Calculated properties

Within G0W0@ωB97X-D3(BJ)//ωB97X-D3(BJ), gaseous SiMe4 (name: tetramethylsilane) is found to have an ionization energy of occupied level 1, counted from the highest, degenerate levels grouped of 10.8 eV, an ionization energy of occupied level 2, counted from the highest, degenerate levels grouped of 13.5 eV, an ionization energy of occupied level 3, counted from the highest, degenerate levels grouped of 14.1 eV, an ionization energy of occupied level 4, counted from the highest, degenerate levels grouped of 14.5 eV and an ionization energy of occupied level 5, counted from the highest, degenerate levels grouped of 15.6 eV. Within G0W0@ωB97X-D3(BJ)//ωB97X-D3(BJ), gaseous Si(OH)(OtBu) (name: (tert-butoxo)(hydroxo)silicon) is found to have an ionization energy of occupied level 1, counted from the highest, degenerate levels grouped of 9.2 eV, an ionization energy of occupied level 2, counted from the highest, degenerate levels grouped of 11.0 eV, an ionization energy of occupied level 3, counted from the highest, degenerate levels grouped of 12.6 eV, an ionization energy of occupied level 4, counted from the highest, degenerate levels grouped of 12.8 eV, an ionization energy of occupied level 5, counted from the highest, degenerate levels grouped of 13.3 eV and an ionization energy of occupied level 6, counted from the highest, degenerate levels grouped of 13.8 eV. gaseous Se(OiPr)2 (name: diisopropoxoselenium) was studied in G0W0@ωB97X-D3(BJ)//ωB97X-D3(BJ), where its ionization energy of occupied level 1, counted from the highest, degenerate levels grouped equals 8.5 eV, its ionization energy of occupied level 2, counted from the highest, degenerate levels grouped equals 10.4 eV, its ionization energy of occupied level 3, counted from the highest, degenerate levels grouped equals 10.5 eV, its ionization energy of occupied level 4, counted from the highest, degenerate levels grouped equals 11.8 eV, its ionization energy of occupied level 5, counted from the highest, degenerate levels grouped equals 11.8 eV and its ionization energy of occupied level 6, counted from the highest, degenerate levels grouped equals 12.9 eV. Within G0W0@ωB97X-D3(BJ)//ωB97X-D3(BJ), gaseous P(SH)3 (name: tris(sulfanyl)phosphine) is found to have an ionization energy of occupied level 1, counted from the highest, degenerate levels grouped of 8.9 eV, an ionization energy of occupied level 2, counted from the highest, degenerate levels grouped of 10.2 eV, an ionization energy of occupied level 3, counted from the highest, degenerate levels grouped of 10.6 eV, an ionization energy of occupied level 4, counted from the highest, degenerate levels grouped of 12.6 eV, an ionization energy of occupied level 5, counted from the highest, degenerate levels grouped of 14.6 eV and an ionization energy of occupied level 6, counted from the highest, degenerate levels grouped of 14.7 eV. Within G0W0@ωB97X-D3(BJ)//ωB97X-D3(BJ), gaseous SnH3(iPr) (name: trihydrido(isopropyl)tin) is found to have an ionization energy of occupied level 1, counted from the highest, degenerate levels grouped of 9.8 eV. Within G0W0@ωB97X-D3(BJ)//ωB97X-D3(BJ), gaseous WOCl4 (name: tetrachlorooxotungsten) (remark: not checked against measurements) is found to have an ionization energy of occupied level 1, counted from the highest, degenerate levels grouped of 11.2 eV, an ionization energy of occupied level 2, counted from the highest, degenerate levels grouped of 11.9 eV, an ionization energy of occupied level 3, counted from the highest, degenerate levels grouped of 12.3 eV, an ionization energy of occupied level 4, counted from the highest, degenerate levels grouped of 13.1 eV, an ionization energy of occupied level 5, counted from the highest, degenerate levels grouped of 13.6 eV and an ionization energy of occupied level 6, counted from the highest, degenerate levels grouped of 14.5 eV. gaseous TiCl(OMe)2 (name: chlorodimethoxotitanium) was studied in G0W0@ωB97X-D3(BJ)//ωB97X-D3(BJ) (remark: not checked against measurements), where its ionization energy of occupied level 1, counted from the highest, degenerate levels grouped equals 7.9 eV, its ionization energy of occupied level 2, counted from the highest, degenerate levels grouped equals 10.7 eV, its ionization energy of occupied level 3, counted from the highest, degenerate levels grouped equals 11.1 eV, its ionization energy of occupied level 4, counted from the highest, degenerate levels grouped equals 11.4 eV, its ionization energy of occupied level 5, counted from the highest, degenerate levels grouped equals 11.4 eV and its ionization energy of occupied level 6, counted from the highest, degenerate levels grouped equals 11.4 eV. Within G0W0@ωB97X-D3(BJ)//ωB97X-D3(BJ), gaseous Se(NH2)(NEt2) (name: amido(diethylamido)selenium) is found to have an ionization energy of occupied level 1, counted from the highest, degenerate levels grouped of 8.5 eV, an ionization energy of occupied level 2, counted from the highest, degenerate levels grouped of 8.8 eV, an ionization energy of occupied level 3, counted from the highest, degenerate levels grouped of 10.4 eV, an ionization energy of occupied level 4, counted from the highest, degenerate levels grouped of 11.6 eV, an ionization energy of occupied level 5, counted from the highest, degenerate levels grouped of 12.3 eV and an ionization energy of occupied level 6, counted from the highest, degenerate levels grouped of 12.5 eV. gaseous MnO3Cl (name: chlorotrioxomanganese) was studied in G0W0@ωB97X-D3(BJ)//ωB97X-D3(BJ) (remark: not checked against measurements), where its ionization energy of occupied level 1, counted from the highest, degenerate levels grouped equals 12.2 eV, its ionization energy of occupied level 2, counted from the highest, degenerate levels grouped equals 12.6 eV, its ionization energy of occupied level 3, counted from the highest, degenerate levels grouped equals 13.8 eV, its ionization energy of occupied level 4, counted from the highest, degenerate levels grouped equals 14.3 eV, its ionization energy of occupied level 5, counted from the highest, degenerate levels grouped equals 16.1 eV and its ionization energy of occupied level 6, counted from the highest, degenerate levels grouped equals 16.2 eV. Within G0W0@ωB97X-D3(BJ)//ωB97X-D3(BJ), gaseous W(NtBu)2(NMe2)2 (name: bis(tert-butylimido)bis(dimethylamido)tungsten (BTBMW)) (remark: not checked against measurements) is found to have an ionization energy of occupied level 1, counted from the highest, degenerate levels grouped of 7.4 eV, an ionization energy of occupied level 2, counted from the highest, degenerate levels grouped of 8.4 eV, an ionization energy of occupied level 3, counted from the highest, degenerate levels grouped of 8.7 eV, an ionization energy of occupied level 4, counted from the highest, degenerate levels grouped of 9.5 eV, an ionization energy of occupied level 5, counted from the highest, degenerate levels grouped of 9.9 eV and an ionization energy of occupied level 6, counted from the highest, degenerate levels grouped of 11.8 eV. Within G0W0@ωB97X-D3(BJ)//ωB97X-D3(BJ), gaseous GeH2(py) (name: dihydrido(pyridine)germanium) is found to have an ionization energy of occupied level 1, counted from the highest, degenerate levels grouped of 7.6 eV, an ionization energy of occupied level 2, counted from the highest, degenerate levels grouped of 9.9 eV, an ionization energy of occupied level 3, counted from the highest, degenerate levels grouped of 10.5 eV, an ionization energy of occupied level 4, counted from the highest, degenerate levels grouped of 11.6 eV, an ionization energy of occupied level 5, counted from the highest, degenerate levels grouped of 11.6 eV and an ionization energy of occupied level 6, counted from the highest, degenerate levels grouped of 13.9 eV. gaseous SbFCl2 (name: dichlorofluoroantimony) was studied in G0W0@ωB97X-D3(BJ)//ωB97X-D3(BJ), where its ionization energy of occupied level 1, counted from the highest, degenerate levels grouped equals 11.1 eV.